Calculated properties

[BLYP] tetragonal Hf3Mn2Pd in P4/mmm, #123: enthalpy of formation = -0.41 eV atom⁻¹
[DFT-PBEsol] monoclinic CuHg2GaTe3S in Cm, #8: enthalpy of formation = -0.21 eV atom⁻¹
[DFT (LDA)] monoclinic GaAl2N2As in Cm, #8 (remark: doubtful: it includes the strain energy of another functional's geometry): enthalpy of formation = -0.94 eV atom⁻¹
[DFT (r2SCAN)] trigonal LaAuAs in P3m1, #156: enthalpy of formation = -1.12 eV atom⁻¹
[SevenNet-l3i5 (machine-learned potential)] TiMo7 in P4/mmm: enthalpy of formation = -0.09 eV atom⁻¹
[SG4] monoclinic Zn2SnSe2S2 in C2, #5: enthalpy of formation = -0.51 eV atom⁻¹
[DFT (r2SCAN)] rhombohedral BaPdAgIn in R3m, #160: enthalpy of formation = -0.51 eV atom⁻¹
[DFT-PBEsol] rhombohedral La2PtTe in R-3m, #166: enthalpy of formation = -1.30 eV atom⁻¹